Computed values

Q: What does r2SCAN give for the (110) YRu surface [Pm-3m]?
A: The surface energy is 1.69 J m-2.

Task: estimate the r2SCAN result for the (211) β′-AuZn surface.
Answer: surface energy 0.91 J m-2